Computed values

Calculations on SO₂(ads) on clean Mo(110) (coverage 0.89 per nm², reacted: split into 2 × O (on Mo) and S (on Mo), 2 S-O bonds opened) with vdW-DF2 (remark: the same calculation in r2SCAN+rVV10 missed its lab check; other products may be lower) yield an E_ads for reactive adsorption from the gas phase (negative if exothermic) of -7.99 eV.

With ωB97X-D3(BJ), we obtain for the transition state of the gas-phase addition Ta((CH3)3CN)(N(CH3)2)3 + H2O → Ta((CH3)3CNH)(N(CH3)2)3(OH) (along the singlet reaction coordinate) an imaginary frequency magnitude of 1423 1/cm and a Σq_Hirshfeld (atoms of reactant 1) of 0.09 e.

Calculations on a Zn atom (neighbours O at 1.97, 2.03, 2.05 and 2.10 Å; H at 1.76 Å; nearest metal Ga at 3.12 Å; 1.76 Å from the defect) at interstitial H (charge 0; as H on metal; nearest metals Zn at 1.7 Å, Zn at 1.8 Å, In at 3.0 Å, Zn at 3.1 Å and Ga at 3.5 Å) in low-density a-InGaZnO₄ model with ρ = 5.24 g·cm⁻³ with LAK on r²SCAN geometries (remark: a learned potential made the glass; the structure isn't a minimum in HSE06; the isotropic part lacks core polarization; this form is never the stable one in HSE06) yield a ⁶⁷Zn isotropic hf coupling of -57.4 MHz, a smallest-magnitude principal value of the ⁶⁷Zn hyperfine tensor of -41.7 MHz, an intermediate-magnitude ⁶⁷Zn A-tensor principal component of -55.4 MHz and a largest-magnitude principal value of the ⁶⁷Zn hyperfine tensor of -75.3 MHz.

With r2SCAN, we obtain for P_O in α-quartz SiO₂ (μ_tot(q = +1) = 2 μB, μ_tot(q = 0) = 1 μB) (remark: the spin is unsure; such energies were too low in their lab check) a vertical luminescence energy for conduction-band electron capture, initial defect charge +1 of 3.93 eV, a vertical photoionisation energy for electron release from charge state 0 of 6.28 eV, a vertical emission energy for recombination of a valence band hole with the defect in charge state 0 of 0.33 eV and a vertical photoionization energy for hole emission from charge state +1 of 2.68 eV.

With rev-vdW-DF2, we obtain for butanal adsorbed on Ru(0001), with a quarter layer of O in hcp hollows (2×2) (molecular adsorbate, areal density 0.99 nm⁻²) (remark: not checked against measurements) an adsorption energy, defined as E(adsorbate/surface) − E(surface) − E(free adsorbate) of -1.17 eV.

Calculations on a C atom (in C3H7Cl2Si; bonded to 3 H and C) of the adsorbed product of the step Si-H* + Si(nPr)Cl3 → Si-Si(nPr)Cl2* + HCl on Si(100)-(2×1), with one H on each dimer atom (coverage 0.85 per nm²) with PBEsol ΔSCF on r²SCAN+rVV10 geometries (remark: not checked against measurements; the product may have lower forms) yield a core-level C 1s binding-energy shift (relative to C bonded to 3 H and C in gaseous Si(nPr)Cl3) of -1.48 eV.

Calculations on AlMeCl2 adsorbed on bare NiAl(110) (molecular adsorbate, areal density 1.08 nm⁻²) with rev-vdW-DF2 yield a length of the shortest adsorbate-to-surface Al-Ni bond of 2.38 Å.

Calculations on Tiᵢ in beta-Si₃N₄ (spin state with total moment 2 μB for defect charge 0 and 1 μB for defect charge -1, metastable form of the defect at charge 0) with r2SCAN (remark: one charge is never the lowest (negative U); such barriers missed their lab check, and real ones can be far lower) yield a classical activation energy for electron capture at charge 0, from the CC diagram of 1.12 eV, an activation barrier for capture of an electron at charge 0, Marcus model of 0.34 eV and a Marcus hole-capture barrier, q = -1 of 1.22 eV.

With r²SCAN ΔSCF on r²SCAN+rVV10 geometries, we obtain for a Mo atom (in F5Mo; bonded to 5 F, and to Ir of the surface) of the adsorbed product of the step MoF6 → MoF5* + F* on clean (111) surface of iridium (coverage 0.98 × 10¹⁴ cm⁻²) (remark: its lab check passed, but had no case like this; its calibration, in a metal, may not carry over; the product may have lower forms; less sure for a transition metal in a compound) an EB(Mo 3d5/2) (EF = 0, calibrated to one experimental line) of 230.57 eV.

Calculations on dissociative electron ionisation of an isolated SbF₂ molecule into SbF⁺, atomic fluorine and 2 outgoing electrons with CCSD(T)//ωB97X-D3(BJ) (remark: not checked against measurements) yield a thermochemical threshold at 0 K of 13.11 eV.

With RPBE on r²SCAN geometries, we obtain for amorphous W₂C with one W atom replaced by Ru (unweighted average over sites) (remark: not checked against measurements; a learned potential made the glass; sites were chosen for an easy hop of the host's atom) an energy gained on bringing a W vacancy from far away to a neighbouring site of -0.18 eV, a migration barrier into a neighboring W vacancy of 0.57 eV and an excess activation energy of vacancy-mediated hopping over W's own (hop barrier difference less vacancy binding) of -0.06 eV.

With scalar-relativistic MP2, we obtain for a two-atom system of uncharged N and Co in free space (lowest-energy electronic solution found, vs. two non-interacting atoms) (remark: not checked against measurements) a pair interaction energy at an interatomic distance of 0.125 Å of 9227.4 eV, a pair interaction energy at an interatomic distance of 0.15 Å of 6692.0 eV, a pair interaction energy at an interatomic distance of 0.2 Å of 3802.2 eV, a pair interaction energy at an interatomic distance of 0.25 Å of 2339.9 eV, a pair interaction energy at an interatomic distance of 0.3 Å of 1541.5 eV and a pair interaction energy at an interatomic distance of 0.35 Å of 1070.7 eV.

Calculations on Ga_C in zinc-blende SiC (-1 charge state, 1 × 10²⁰ defects per cm³, excluding phonon scattering by free carriers) with HSE06 (partly with r²SCAN force constants) + T-matrix and Boltzmann transport (remark: the same calculation in r2SCAN missed its lab check on dopants that give free carriers; the defect's scattering is probably a little low; may not be converged in the phonon mesh) yield a lattice thermal conductivity at room temperature with defect scattering from force-constant changes only of 306 W/(m K).

Calculations on a surface Hf atom (bonded to 6 O, and to N of the adsorbate; 1.6 Å below the adsorbate-free surface's top heavy atom) beside intact adsorbed pyridine on hydroxylated (-111) face of monoclinic-phase HfO₂ bearing 2.3 terminal and 2.3 bridging OH groups per square nanometer (coverage 0.76 × 10¹⁴ cm⁻²) with r²SCAN ΔSCF on r²SCAN+rVV10 geometries (remark: its lab check passed, but had no case like this; less sure for a transition metal in a compound) yield a Hf 4f7/2 binding energy shift relative to the substrate peak of 0.20 eV, a Hf 4f7/2 core-level shift excluding final-state screening, relative to the same line of the substrate of 0.13 eV and a final-state contribution to the Hf 4f7/2 core-level shift relative to the substrate peak of 0.07 eV.